First-principles data

In on Si's site near the interface of amorphous SiO2 on amorphous InGaZnO4 (model 2), 0.3 Å into the amorphous SiO2 from interface 1, at a site bonded to 4 O | HSE06 (remark: one site in one model; includes a wider rearrangement of the stack; involves a charge at which the stack's own anions bond to each other; not converged with the cell's size; this method missed its lab check) | transition level above valence band of amorphous InGaZnO4 (+1/0): 0.49 eV | transition level below conduction band of amorphous InGaZnO4 (+1/0): 2.13 eV | transition level above valence band of amorphous SiO2 (+1/0): 1.95 eV | transition level below conduction band of amorphous SiO2 (+1/0): 5.53 eV
an O vacancy with added S near the interface of amorphous HfO2 on amorphous InGaZnO4, 0.8 Å into the amorphous InGaZnO4 from interface 1 | HISS (remark: one site in one model; a metastable level in HSE06; the passivant doesn't stay bonded at the defect; includes a wider rearrangement of the stack; an unsure charge correction; the same calculation in HSE06 missed its lab check) | transition level above valence band of amorphous InGaZnO4 (+5/+4): 2.00 eV